Computed values

When the Cu-Ag compound CuAg8 (space group Immm) is calculated with DFT-r2SCAN, the ⟨V_Bader⟩(Cu) is 13.6 Å3 and the ⟨V_Bader⟩(Ag) is 17.1 Å3.
When the Zr-Pd-Zn compound ZrPdZn11 (space group C2/m) is calculated with DFT-r2SCAN, the calculated electronic band gap is 0.00 eV.
We ran DFT-r2SCAN on NbS (niobium sulfide) (space group I41md) and found that its ⟨V_Bader⟩(Nb) is 13.9 Å3 and its ⟨V_Bader⟩(S) is 17.3 Å3.
When RaSrCu2O4 (radium strontium copper oxide) (space group P4/mmm) is calculated with DFT-HSE06, the maximum absolute site-projected moment within Cu spheres is 0.63 Bohr magnetons.
When AgO6Sb2 (space group C2/m) is calculated with DFT-r2SCAN, the magnetization M is 0.00 μ_B/atom.
When TlSr2AcS4 (thallium strontium actinium sulfide) (space group P2/m) is calculated with r²SCAN+rVV10 shifted to the HSE06 gap, the static refractive index n(0) is 2.31, the electronic dielectric constant is 5.35, the real part of the complex refractive index at 589 nm is 2.44, the long-wavelength Δn is 0.028, the birefringence at a wavelength of 589 nm is 0.031 and the direct optical absorption onset E_onset at 1 μm⁻¹ is 3.18 eV.
When K2Cr2PuS6 (space group C2/m) is calculated with DFT-r2SCAN, the first-neighbor distance r(Cr–S) is 2.44 Å, the first-neighbor distance r(Pu–S) is 2.68 Å and the first-neighbor distance r(K–S) is 3.12 Å.
When CaLa2O2 (space group I4/mmm) is calculated with r²SCAN+rVV10, the color coordinate L* is 57, the CIE a* is 10, the b* coordinate in CIELAB colour space is 23 and the C* value in CIELAB color space is 25.
We ran r²SCAN+rVV10 on TlHgCl3 (thallium mercury chloride) (space group Pnma) and found that its electron effective mass m* is 0.89 m₀.
We ran DFT-r2SCAN on Sr2Cu4AuGe3 (space group P-4m2) and found that its density of states at the Fermi energy is 0.37 per eV per atom.
We ran DFT-r2SCAN on the Ir-Pt-Zn compound IrPt2Zn4 (space group Cmmm) and found that its average volume per atom is 15.2 Å^3/atom.
We ran r²SCAN+rVV10 on W3MoS8 (tungsten molybdenum sulfide) (space group P-6m2) and found that its shear modulus G is 42.2 GPa, its elastic modulus is 103 GPa, its ν is 0.21, its crystallographic density Dx is 6.91 g/cm³, its bulk modulus of elasticity is 40.9 GPa and its universal anisotropy is 6.1.